Calculated properties

When Ca on Ga's site with added H near the interface of Al2O3 on GaN(0001) (3.3 Å into the GaN from interface 1, the Ga face, (0001), of GaN against Al2O3) is calculated with DFT-r2SCAN (remark: one site in one model; one charge is only metastable; its depth differs with its charge; the same calculation in HSE06 missed its lab check), the +1/0 trap level above the GaN valence band edge is -0.32 eV. When the reaction GeCl4(g) + H* → GeCl3* + HCl(g) (exchange with a surface group; the two bonds swap partners) at a surface Ge atom on (111) face of germanium capped with hydrogen atoms (1.25 nm² slab cell) is calculated with rev-vdW-DF2//r²SCAN+rVV10 (remark: not checked against measurements), the reaction energy after desorption of the gaseous product, relative to the separated reactants is -0.49 eV. We ran r²SCAN-D4/SMD//B3LYP-D4 on HF2⁻-induced splitting of GeH2(SiH3)-SiH3 (SiGe model cluster) at its Ge–Si bond under aqueous conditions (6 additional explicit water molecules, 1 M etchant, direct pathway without adduct formation) (remark: this method missed its lab check; the change with temperature is unreliable; ωB97M-V's barriers for Ge and SiGe are far above those from measured etch rates) and found that its per-bond log10 TST rate (rate in s⁻¹) for 1 M etchant at T = 80 °C is -12.3. We ran RPBE-D3(0) on r²SCAN+rVV10 geometries on one Br atom on suspended 1H-WS2 monolayer with a closest-spaced top–bottom pair of S vacancies (remark: barely checked against measurements) and found that its adsorption energy E_ads at the most favourable site (referenced to the free atom, positive means bound) is 2.25 eV, its relative energy at the most stable site, ½ Br2 reference is -1.14 eV and its ΔE_trap at the deepest site (relative to a pristine-sheet adatom, negative if trapped) is -1.54 eV. We ran r²SCAN molecular dynamics on the recoil ejection of O from the surface of pristine W(110) after an uptake of 21.2 O atoms nm⁻² (0.85 nm² slab at 0 K, outermost O launched along the outward normal, 1 bond to substrate W) (remark: this method missed its lab check on differences between elements' cohesive energies) and found that its min. recoil energy required for ejection is 8.94 eV and its recoil-threshold to frozen-atom-removal energy ratio is 1.12. We ran HISS on interstitial H near the Al2O3/Al0.25Ga0.75N(0001) interface (depth 2.1 Å in amorphous Al2O3 from interface 2 (N-polar (000-1) Al0.25Ga0.75N/a-Al2O3), q = +1: bonded to 1 O, q = -1: bonded to 2 Al) (remark: one site in one model; shallow levels aren't counted; its depth differs with its charge) and found that its most stable defect charge state with the Fermi energy at the valence-band maximum of Al0.25Ga0.75N is 1 e and its equilibrium charge state with EF at the conduction band edge of Al0.25Ga0.75N is -1 e. When a C atom (in C2H6Al; bonded to 3 H and Al; C-Al 1.95 Å) of the adsorbed product of the step AlMe3 → AlMe2* + Me* on pristine rutile TiO2(110) (adsorbate coverage of 0.87 per nm²) is calculated with PBEsol ΔSCF on r²SCAN+rVV10 geometries (remark: not checked against measurements; the product may have lower forms), the ΔEB(C 1s) relative to gaseous Me3Al (reference C bound to 3 H and Al) is -1.04 eV. We ran LAK on r²SCAN geometries on an O atom (bonded to 2 In and 1 Zn; 2.92 Å from the defect) at an O vacancy holding two H (charge 0; as two H on metals; the missing O was bonded to 2 In and 1 Zn; nearest metals Zn at 1.9 Å, In at 2.2 Å, In at 2.4 Å, Zn at 3.2 Å and In at 3.4 Å) in amorphous In-Zn oxide (In:Zn = 5:1) (remark: such values missed their lab check; a learned potential made the glass; the structure isn't a minimum in HSE06; the sign means little, as η is near 1) and found that its ¹⁷O C_Q is -4.04 MHz. When Mo on the Zn site (MoZn) in ZnO (charge state +3, 1 unpaired electron, free-carrier scattering neglected, defect concentration 1 × 10²⁰ cm⁻³) is calculated with r²SCAN + T-matrix and Boltzmann transport (remark: this method missed its lab check on dopants that give free carriers; leaves out scattering by the defect's spin or reorientation), the mean phonon-defect scattering rate τ⁻¹ at 1.5 THz from the mass perturbation VM alone is 0.26 ns⁻¹, the mean phonon-defect scattering rate τ⁻¹ at 2 THz from the mass perturbation VM alone is 1.2 ns⁻¹, the mean phonon-defect scattering rate τ⁻¹ at 3 THz from the mass perturbation VM alone is 11 ns⁻¹ and the mean phonon-defect scattering rate τ⁻¹ at 4 THz from the mass perturbation VM alone is 9.2 ns⁻¹. When an ordered monolayer of the phosphonic acid C2H7O3P (R-PO(OH)2 → RPO3H* + ½ H2, R = ethyl) on clean copper (100) surface is calculated with rev-vdW-DF2 (remark: this kind of calculation missed its lab check; at one density or more, a proton has passed between the heads, so the equation gives their average form), the optimal packing density among 3.94, 4.51 and 5.26 (lowest energy per molecule) is 4.51 molecules/nm². We ran DFT-r2SCAN on a Si dangling bond back-bonded to two C and one O near the SiO2/3C-SiC(001) interface (0.8 Å into the 3C-SiC from interface 1, total charge 0, reaction: Si• + H2O → Si-OH + H) (remark: one path at one site in one model; the bonds that change differ from those named; a higher saddle may be missing; more than one step, with one saddle converged; not checked against measurements) and found that its forward activation energy is 2.35 eV. When one impact of a neutral 50 eV Ne atom on fluorinated m-HfO2(-111) (18.3 F/nm²) (θi = 0°, b = 1.14 Å from F at +1.0 Å and 1.30 Å from Hf at −0.5 Å relative to the top, T_slab = 0 K) is calculated with DFT-r2SCAN (remark: not checked against measurements; one trajectory, not a mean), the long-term energy change, relaxed Ne-bearing slab and sputtered species at rest, relative to the intact slab plus the free Ne projectile is 1.40 eV. We ran r²SCAN + defect scattering theory on a vacancy–B defect pair (Va_Nb–B_i) in hexagonal NbSi2 [P6_222, hexagonal] (in a hole beside the vacant site) (remark: not checked against measurements) and found that its isotropic average of the dilute-limit defect resistivity per at.% is 80.6 μΩ cm per at.%, its dilute-limit defect resistivity per at.% for current along a is 98.4 μΩ cm per at.% and its residual resistivity increase per at.% of defects along [001], dilute limit is 44.8 μΩ cm per at.%. We ran r²SCAN molecular dynamics on one impact of a neutral 25 eV Ar atom on β-Si3N4(0001) (6.0 NH2/nm², 6.0 NH/nm²) after adding 5.3 HCl/nm² (along the surface normal, aiming point 0.1 Å from the uppermost Si atom, trajectory missing H 4.1 Å above the top by 1.22 Å and H 3.1 Å above the top by 0.33 Å, 0 K slab, depth d > 0 below the host's highest atom, d < 0 above it) (remark: the total energy wasn't well conserved; one trajectory, not a mean) and found that its kinetic energy of the projectile at t = 1.2 fs is 25.01 eV, its kinetic energy of the projectile at t = 7.1 fs is 24.97 eV, its kinetic energy of the projectile at t = 13 fs is 24.34 eV, its kinetic energy of the projectile at t = 19 fs is 21.00 eV, its kinetic energy of the projectile at t = 24 fs is 15.35 eV and its kinetic energy of the projectile at t = 26.5 fs is 12.88 eV. We ran transition-state theory on HSE06-D3(BJ)//r²SCAN+rVV10 on the reaction O-H* + Ti(OEt)4 → O-Ti(OEt)3* + EtOH (first ligand exchange) on α-cristobalite SiO2(101) with 4.9 single silanols per nm² (1.63 nm² cell) (remark: r2SCAN+rVV10 missed its lab check on barriers; the products lie above the transition state) and found that its common logarithm of the rate coefficient in s⁻¹ for reaction from the adsorbed state at T = 100 °C is 8.3, its common logarithm of the rate coefficient in s⁻¹ for reaction from the adsorbed state at T = 200 °C is 9.2, its common logarithm of the rate coefficient in s⁻¹ for reaction from the adsorbed state at T = 300 °C is 9.8 and its common logarithm of the rate coefficient in s⁻¹ for reaction from the adsorbed state at T = 400 °C is 10.2. When Au self-diffusion along the Σ5 (001) twist grain boundary in fcc Au is calculated with DFT-r2SCAN (remark: this method missed its lab check; may depend on the cell's width), the Au self-interstitial migration energy along [310] is 0.24 eV and the Au self-interstitial migration energy along [-130] is 0.24 eV. When the reaction Mo(CH2CHCH2)Cp(CO)2* → Mo(cyclo[CCHCHCHCH])(CH2CHCH2)(CO)2* + H* on Mo(321) precovered with 10.8 NH per nm² (1.67 nm² cell) is calculated with r²SCAN+rVV10//rev-vdW-DF2 (remark: the same calculation in rev-vdW-DF2 missed its lab check on clean surfaces' barriers; an adsorbed state may be short-lived; it may split as it lands; the barrier may be far too high, as the top wasn't joined to the reactant; no saddle, as the path falls straight to the products), the barrier along the proposed path, relative to the adsorbed reactant is 0.59 eV. We ran DD-RSH-CAM on Nb on the Mg site (NbMg) in tetragonal MgZnSe2 [P-4m2, tetragonal] (ordered phase of the alloy) and found that its nearest-neighbor Nb-Se distance (charge state +3) is 2.40 Å, its Nb displacement from the ideal lattice site, charge state +3 is 0.01 Å, its nearest-neighbor Nb-Se distance (charge state +2) is 2.46 Å, its Nb displacement from the ideal lattice site, charge state +2 is 0.01 Å, its nearest-neighbor Nb-Se distance (charge state 0) is 2.61 Å and its Nb displacement from the ideal lattice site, charge state 0 is 0.10 Å. We ran PBEsol on r²SCAN geometries on Fe on the Mo site (FeMo) in orthorhombic Mo2C [Pbcn, orthorhombic] (remark: not checked against measurements) and found that its Fe impurity formation energy, referenced to bulk Fe and bulk Mo is 0.93 eV. When an O–Si defect pair (O_i–Si_C) in 4H-SiC (C(h) site, total magnetization 1 μ_B (q = -1) and 0 μ_B (q = -2)) is calculated with HISS (remark: one charge is never the lowest (negative U); such values missed their lab check), the Franck–Condon relaxation energy in charge state -1 after a vertical transition from charge state -2 is 0.86 eV, the Huang–Rhys factor in charge state -1, starting from the geometry of charge state -2 is 18, the ħω_eff, charge state q = -1, along the -1/-2 configuration coordinate is 46 meV, the Franck–Condon relaxation energy in charge state -2 after a vertical transition from charge state -1 is 0.89 eV, the Huang–Rhys factor in charge state -2, starting from the geometry of charge state -1 is 18 and the ħω_eff, charge state q = -2, along the -1/-2 configuration coordinate is 47 meV. When a P–Hf defect pair (PGe–HfGe) in α-quartz GeO2 [P3_121, trigonal] (charge +1, C1 symmetry, local vibrational mode: the 2nd highest of 9, mainly a stretch of O-P) is calculated with PBEsol at r²SCAN's lattice (remark: its lab check passed, but had no case like this), the harmonic vibrational frequency is 1061 cm-1. When a bilayer of GaSe-type Ga2SeTe (Se-Ga-Ga-Te from the bottom) in AbbA CaaC stacking (sites lettered from the bottom, anions in capitals) is calculated with HSE06-D3(BJ) on r²SCAN+rVV10 geometries (remark: not checked against measurements; sensitive to the layer spacing, which this method didn't relax), the total energy relative to the AbbA BccB-stacked bilayer is 8.45 meV per unit cell. When the aqueous-phase hydrolysis of the Si-O linkage by water in the Si(OSiH3)F2-OSiH3 cluster representing SiO2 (1 further explicit water, in pure water, an alternative to the lowest path found, associative path) is calculated with ωB97M-V/C-PCM//B3LYP-D4 (remark: this method missed its lab check), the free energy of activation ΔG_act (25 °C, max. rise from reactants or any prior minimum) is 84.0 kJ/mol. When F on O's site next to Nb on Zr's site in monoclinic ZrO2 [P21/c] (charge 0, spin 1, on the O site with 3 Zr at a mean 2.09 Å, about C1 symmetry, nucleus: Zr with 7 O at 2.06 to 2.27 Å, 3.38 Å from the atom with the most spin) is calculated with DFT-HSE06 (remark: hardly checked against measurements for such a metal; the isotropic part is numerically unsure by about 3 MHz; the isotropic part lacks core polarization), the smallest-magnitude principal value of the ⁹¹Zr hyperfine tensor is -3.52 MHz, the ⁹¹Zr principal hyperfine coupling constant of intermediate magnitude is -4.10 MHz and the A(⁹¹Zr) principal value (largest in magnitude) is -4.37 MHz.